Computed values

1. C (space group Fd-3m), Al-S pair (AlC–SC), charge 0, spin 1/2, about Cs symmetry, nucleus: C with 4 C at 1.51 to 1.58 Å, 2.43 Å from the atom with the most spin, mean of 2 alike: DD-PBE0 on HSE06 geometries carbon-13 contact hyperfine coupling 26.0 MHz, b(¹³C) (where A∥ = a + 2b) -0.78 MHz, ∫(ρ↑ − ρ↓) dV over the atom's Voronoi cell 0.012 electrons